{"compound": "CdAsP", "space_group": "I212121", "method": "r2SCAN+rVV10", "E_form [eV atom⁻¹]": -0.13}
{"compound": "rock-salt ScP", "space_group": "Fm-3m", "method": "DFT (r2SCAN)", "shear modulus [GPa]": 70, "Young's modulus [GPa]": 171}
{"compound": "In₄O₅(NO₃)₂", "space_group": "C2", "method": "r2SCAN+rVV10", "magnetization M [Bohr magnetons per atom]": 0.00}
{"compound": "Li₂PtGe₂", "space_group": "I4₁/amd", "system": "spin-orbit: if heavy", "method": "Eliashberg theory (on r2SCAN's linear response, with PBEsol's spin-orbit correction)", "clean-limit coherence length (r2SCAN, with any SOC correction) [nm]": 524, "r2SCAN Fermi-surface spread of the superconducting gap Δk, including any spin-orbit correction [%]": 27, "λ⟨ω²⟩ (r2SCAN, with any SOC correction) [meV²]": 204}
{"compound": "Tm₂Te₃ (thulium(III) telluride)", "space_group": "Fddd", "method": "r2SCAN+rVV10, harmonic", "min. cell-doubling phonon freq. (r2SCAN, imaginary as negative) [1/cm]": 21, "ω_max(Γ) (r2SCAN, no LO-TO splitting) [1/cm]": 161, "r2SCAN frequency of the lowest optical mode at Γ (negative values denote imaginary frequencies) [1/cm]": 34, "phonon DOS centroid (r2SCAN) [1/cm]": 101, "zero-point energy (r2SCAN) [meV/atom]": 18.8, "band-edge frequency ratio f_upper/f_lower of the first phononic bandgap calculated with r2SCAN (1 if no gap exists)": 1}
{"compound": "AlSiCN", "space_group": "P3m1", "system": "(112̄0) facet", "method": "DFT (r2SCAN)", "γ_surf [J m-2]": 2.65}
{"compound": "GaAlS₃", "space_group": "Cm", "method": "r2SCAN+rVV10", "mass per unit volume [g/cm3]": 2.99, "signed distance to the hull of all other phases (positive above) [meV/atom]": 17, "cohesive energy [eV atom⁻¹]": 4.21}
{"compound": "CuAu-type copper gallium sulfide", "method": "TASK", "computed energy difference ΔEg between the smallest direct and fundamental band gaps in TASK [eV]": 0.00}
{"compound": "Ba2Th3N4", "space_group": "P-3m1", "method": "DFT (r2SCAN)", "magnetization M [Bohr magnetons per atom]": 0.00}
{"compound": "La₆Y₅ScO₁₈", "space_group": "P2₁/c", "method": "DFT (r2SCAN)", "magnetization M [Bohr magnetons per atom]": 0.00}
{"compound": "scheelite-type BaMoO4", "space_group": "I41/a", "system": "(001) surface", "method": "DFT (r2SCAN)", "γ_surf [J m-2]": 0.43}
{"compound": "Cd₃SeS₂", "space_group": "I4/mmm", "method": "G0W0 from HSE06 with spin-orbit coupling", "signed inversion gap at the G0W0 level (negative when bands are inverted) [eV]": 2.19, "G0W0 class margin [eV]": 2.19}
{"compound": "KTmO₂", "space_group": "R3̄m", "method": "hybrid DFT (HSE06)", "remark": "4f levels left out", "computed band-gap energy [eV]": 5.66}
{"compound": "thortveitite-type indium disilicate", "method": "DFT (r2SCAN)", "magnetization M [Bohr magnetons per atom]": 0.00}
{"compound": "BeGa₂O₄", "space_group": "I4̄2d", "method": "DD-r2SCANH with spin-orbit coupling", "computed band-gap energy [eV]": 6.31}
{"compound": "GaGeAsSe", "space_group": "R3m", "method": "r2SCAN+rVV10", "magnetization M [Bohr magnetons per atom]": 0.00}
{"compound": "LiBeP", "space_group": "P4/nmm", "system": "temperature: 300", "method": "Boltzmann equation in PET-MAD, on a structure that the potential relaxed and DFT didn't", "proportion of lattice thermal conductivity due to interband phonon tunnelling at 300 K (Boltzmann transport, machine-learned interatomic potential) [%]": 4.00, "4-phonon scattering normalised by total scattering for heat-transporting modes at 300 K (phonon Boltzmann equation, MLFF) [%]": 16.0, "κ-weighted median phonon MFP (MLIP, BTE, 300 K) [nm]": 12.8, "κ_lat (a axis, 300 K, MLIP-BTE) [W/m·K]": 8.41, "MLIP-based phonon thermal conductivity in the b direction at 300 K from Boltzmann transport theory [W/m·K]": 8.41, "κph ∥ c (300 K, BTE, ML potential) [W/m·K]": 4.43}
{"compound": "Sr₃TeO₆ (strontium orthotellurate)", "space_group": "P2₁/c", "method": "r2SCANh", "computed min. direct gap [eV]": 5.26, "mass per unit volume [g/cm3]": 5.46, "signed distance to the hull of all other phases (positive above) [meV/atom]": 6}
{"compound": "Zr₇TaN₈", "space_group": "P6₃/mmc", "method": "DFT (r2SCAN)", "mass per unit volume [g/cm3]": 8.15, "signed distance to the hull of all other phases (positive above) [meV/atom]": 38, "cohesive energy [eV atom⁻¹]": 7.22, "total DOS at the Fermi energy [per eV per atom]": 0.28}
{"compound": "Ca₂Hf₅O₁₂", "space_group": "P1̄", "method": "hybrid DFT (HSE06)", "magnetization M [Bohr magnetons per atom]": 0.00}
{"compound": "Ca₂YC₆", "space_group": "C2/m", "method": "DFT (r2SCAN)", "mass per unit volume [g/cm3]": 2.97, "cohesive energy [eV atom⁻¹]": 6.21, "total DOS at the Fermi energy [per eV per atom]": 0.149}
{"compound": "RuGaAl", "space_group": "I4mm", "method": "DFT (r2SCAN)", "E_form [eV atom⁻¹]": -0.58}
{"compound": "Dy5AsSe5", "space_group": "C2/m", "method": "DFT (r2SCAN)", "electron–phonon coupling constant times mean square phonon energy in r2SCAN [meV²]": 67, "ω_log (r2SCAN) [meV]": 13.6, "μ₀H_c(0 K) [mT]": 0}
{"compound": "Fe₃Sn", "space_group": "Pm3̄m", "system": "(1 1 0) facet", "method": "DFT (r2SCAN)", "work function [eV]": 4.25}